Within PBEsol, an interstitial C solute at the asymmetric Σ75 CSL boundary (3 -4 0)/(2 -11 10) (misorientation angle 52.2°) in CsCl-structure NiAl (position 1 in the MLIP stability order of 108 sites (most stable = 1), coverage of 0.81 solute atoms per nm²) (remark: not checked against measurements; may depend on the cell's size) is found to have a segregation energy (segregated site minus most favorable site in bulk NiAl) of -1.97 eV.